compound  method  interfacial energy per unit area (γ_int) [J/m^2]
Pt2Si on Si(111), with segregated Mg  DFT (r2SCAN)  0.22
PdCoO2/6H-SiC(000-1) Schottky contact  DFT (r2SCAN)  -2.61
Ta3B4/β-Ga2O3(001) Schottky contact  DFT (r2SCAN)  1.59
ErGa2/Si(110) Schottky contact  DFT (r2SCAN)  0.84
VPt/3C-SiC(001) Schottky contact  DFT (r2SCAN)  1.14
ScFe2/α-Ga2O3(0001) Schottky contact  DFT (r2SCAN)  -4.25
ZrRh3/3C-SiC(110) Schottky contact  DFT (r2SCAN)  1.52
Pt2Ge on In2AsP(001)  DFT (r2SCAN)  0.13
Ni2Si on Si(001), with segregated Ga  DFT (r2SCAN)  1.20
Hf2Ni/GaAs(001) Schottky contact  DFT (r2SCAN)  -0.05
Zr3In/3C-SiC(110) Schottky contact  DFT (r2SCAN)  1.22
NbO/4H-SiC(0001) Schottky contact  DFT (r2SCAN)  -0.28
Hf2Si/Si(001) Schottky contact, with interfacial As  DFT (r2SCAN)  1.04
Pd2Ga/InGaAs2(110) Schottky contact  DFT (r2SCAN)  0.68
PdSn4/6H-SiC(0001) Schottky contact  DFT (r2SCAN)  1.45
RhSb/Ge(001) Schottky contact  DFT (r2SCAN)  0.58
Mo3Si/BAs(110) Schottky contact  DFT (r2SCAN)  2.03
Hf2Si on α-Ga2O3(0001)  DFT (r2SCAN)  -4.03
NbRh3 on Si(001)  DFT (r2SCAN)  -0.70
Nb3Au2/3C-SiC(001) Schottky contact  DFT (r2SCAN)  2.10
Ti2Ga3/ZnO(0001) Schottky contact  DFT (r2SCAN)  -1.65
ZrRu/H-terminated diamond(001) Schottky contact  DFT (r2SCAN)  2.44
W on F-terminated diamond(111)  DFT (r2SCAN)  -1.91
ZrNi3 on 4H-SiC(0001)  DFT (r2SCAN)  0.89
CuAl/InGaAs2(001) Schottky contact  DFT (r2SCAN)  0.83
TaGe2/Ge(110) Schottky contact  DFT (r2SCAN)  1.04
MgIn/BAs(001) Schottky contact  DFT (r2SCAN)  0.23
Hf3Si2 on Si(111), with segregated Pt  DFT (r2SCAN)  0.42
ZrIr3 on ZnS(001)  DFT (r2SCAN)  0.87
Ti5Sn3 on 4H-SiC(0001)  DFT (r2SCAN)  1.60
RhSi/Si(110) Schottky contact, with interfacial Al  DFT (r2SCAN)  0.95
Pt2Si/GaN(0001) Schottky contact  DFT (r2SCAN)  1.04